Formula	Symmetry	System	Functional	Result
NaLaTiO4	Cmc21	-	HSE06	calculated electronic band gap 3.74 eV
Ba$_2$Cu$_2$S$_3$	C2/m	Mg interstitial (Mg$_{i}$)	r²SCAN+rVV10, against HSE06's band edges	E$_C$ − E$_D$ 0.69 eV; min(E$_T$ − E$_V$, E$_C$ − E$_T$) for the deepest defect level 0.69 eV
PaMnSi$_2$	Cmcm	-	r2SCAN	ρ$_{calc}$ 8.35 g/cm³; energy relative to competing phases 10 meV/atom; atomization energy per atom 5.24 eV per atom; density of states at the Fermi level 0.84 per eV per atom
Sc$_2$Cu$_{17}$ (01$\bar{1}$1) surface	R$\bar{3}$m	-	r2SCAN	surface energy 1.55 J m⁻²